transition-state theory with Eckart tunneling on CCSD(T)//ωB97X-D3(BJ) gives the gas-phase protolysis TaBr4I + HI → TaBr3I2 + HBr (remark: the same calculation in ωB97M-V missed its lab check on rates; its basis overbinds saddles with such heavy atoms, so the barrier is probably too low) a log10 of the rate constant in cm³ molecule⁻¹ s⁻¹ (100 °C, high-pressure limit) of -16.4, a log10 of the rate constant in cm³ molecule⁻¹ s⁻¹ (200 °C, high-pressure limit) of -15.9, a log10 of the rate constant in cm³ molecule⁻¹ s⁻¹ (300 °C, high-pressure limit) of -15.5 and a log10 of the rate constant in cm³ molecule⁻¹ s⁻¹ (400 °C, high-pressure limit) of -15.2.